Computed values

[r2SCAN+rVV10] H2S/porous graphene (one molecule, free-standing sheet, fused two-ring C10 unit removed, 8 rim atoms with one H each), at the equilibrium physisorption geometry: d(COM–sheet mid-plane) = 2.34 Å, centre-of-mass distance from the centre of the defect measured parallel to the sheet = 0.83 Å, angle between the line from the molecule's S to the mean of its H and the normal that points away from the sheet = 97 degrees, atoms-in-molecules (AIM) net charge of the molecule = 0.02 e, minimum molecule-to-sheet H–H distance = 2.61 Å, d_min(S_mol–H_sheet) = 3.02 Å